Computed values

* GeAsSe (Pnna, no. 52), B interstitial (B(i)): r²SCAN+rVV10 nearest-neighbour B–As distance, charge state 0 2.05 Å, nearest-neighbour B–As distance, charge state -2 2.05 Å, nearest-neighbour B–As distance, charge state -3 2.07 Å